- barium strontium niobium oxide (Ba<sub>3</sub>SrNb<sub>2</sub>O<sub>9</sub>) (No. 164), under uniaxial strain of +3% in the [11-20] direction: r²SCAN (remark: without LO-TO splitting) highest optical phonon frequency at Γ 825 cm^-1
- Ti-Pd-Cu compound TiPd<sub>2</sub>Cu (No. 139): GGA-PBEsol (remark: without LO-TO splitting) highest optical phonon frequency at Γ 227 cm^-1
- ordered SnS<sub>1.75</sub>Se<sub>0.25</sub> (No. 160), external pressure of 1.5 GPa: GGA-PBEsol (remark: without LO-TO splitting) highest optical phonon frequency at Γ 318 cm^-1
- gallium antimonide (Ga<sub>2</sub>Sb) (No. 194), under uniaxial strain of -1.2% in the [0001] direction: PET-OMAD-S (machine-learned potential) (remark: without LO-TO splitting) highest optical phonon frequency at Γ 129 cm^-1
- ordered GaAs<sub>0.75</sub>Sb<sub>0.25</sub> (No. 156): GFN1-xTB (tight binding) (remark: without LO-TO splitting) highest optical phonon frequency at Γ 239 cm^-1
- CoPdZn2N (P4/mmm): GGA-PBEsol (remark: without LO-TO splitting) highest optical phonon frequency at Γ 813 cm^-1
- Ba-Ca-Fe compound BaCaFe (No. 11): PET-OMat-S (machine-learned potential) (remark: without LO-TO splitting) highest optical phonon frequency at Γ 175 cm^-1
- sodium silver fluoride (NaAgF<sub>6</sub>) (No. 148): DFT-LDA (remark: without LO-TO splitting) highest optical phonon frequency at Γ 632 cm^-1
- LaAlTe2 (Pm), -2.4% uniaxial strain along [001]: GGA-PBEsol (remark: without LO-TO splitting) highest optical phonon frequency at Γ 288 cm^-1
- magnesium copper aluminum selenide (Mg<sub>2</sub>CuAlSe<sub>4</sub>) (No. 121): GGA-PBEsol (remark: without LO-TO splitting) highest optical phonon frequency at Γ 343 cm^-1
- PbTiO3 (P21/m), +3% biaxial strain in the (100) plane: GGA-PBEsol (remark: without LO-TO splitting) highest optical phonon frequency at Γ 795 cm^-1; vs experimental value: unstrained PbTiO3 (tetragonal, P4mm): highest zone-centre phonon 794 cm⁻¹ (single crystal, A1(LO3) mode, Raman)
- BaScLiSSe<sub>2</sub> (No. 63), biaxially strained by +2% in the (100) plane, cell otherwise fixed: GGA-PBEsol (remark: without LO-TO splitting) highest optical phonon frequency at Γ 433 cm^-1
- L12 Pt<sub>3</sub>Ti (No. 221): r²SCAN (remark: without LO-TO splitting) highest optical phonon frequency at Γ 172 cm^-1
- barium copper telluride (BaCu<sub>2</sub>Te<sub>2</sub>) (No. 164), in the unit cell of SrCu<sub>2</sub>Te<sub>2</sub>: r²SCAN (remark: without LO-TO splitting) highest optical phonon frequency at Γ 163 cm^-1
- hexagonal InGaO3 (P63/mmc), -2.25% uniaxial strain along [11-20], other dimensions held: r2SCAN+D4 (remark: without LO-TO splitting) highest optical phonon frequency at Γ 698 cm^-1
- erbium bismuth telluride (Er<sub>2</sub>BiTe) (No. 166), in the unit cell of Y<sub>2</sub>BiTe: SevenNet-l3i5 (machine-learned potential) (remark: without LO-TO splitting) highest optical phonon frequency at Γ 88 cm^-1